We ran B3LYP-D4/C-PCM with 12 explicit outer waters on the [Sb(H3SiO4)(OH)2] species in an aqueous medium (trigonal pyramidal, singlet, ligand bound by 1 O, protonated at O ×3; ligand, in any protonation state: silicate) and found that its mean bond length from Sb to the ligand's O is 1.998 Å, its mean bond length from Sb to hydroxide is 2.027 Å, its number of hydrogen bonds donated to the outer waters is 4 and its number of hydrogen bonds accepted from the outer waters is 5.